With DFT-HSE06, we obtain for Li11TiP5 (lithium titanium phosphide) [Cm, No. 8] a theoretical band gap of 1.25 eV.
With r2SCAN+rVV10, we obtain for La6SiAs2Se3 [C2/m, No. 12] a volume of 29.1 Å³/atom.
Calculations on Rb4NpPu3Te8 (rubidium neptunium plutonium telluride) [R-3m, No. 166] with r2SCAN+rVV10 yield an effective density of valence states at 300 K of 2.3e+19 per cm³, a distance to the next valence band of its spin of 0.04 eV and a distance to the valence top of the other spin of 0.69 eV.
With DFT-r2SCAN, we obtain for PrPdSn intermetallic [Pnma, No. 62] a states at the Fermi level of 0.65 per eV per atom.